Simulation summary

diamond (carbon), germanium–magnesium complex (Ge_C–Mg_C), charge -1, spin 1/2, about Cs symmetry, nucleus: C with 4 C at 1.49 to 1.58 Å, 2.24 Å from the atom with the most spin, mean of 2 alike by HSE06 => A_iso(¹³C) 35.8 MHz, dipolar ¹³C hyperfine coupling constant T (A∥ = a_iso + 2T) 1.55 MHz, net spin within the atom's Voronoi cell 0.019 electrons, net s-electron spin within the atom's projector augmented-wave sphere 0.005 electrons, site-projected net spin of p character (PAW sphere) 0.006 electrons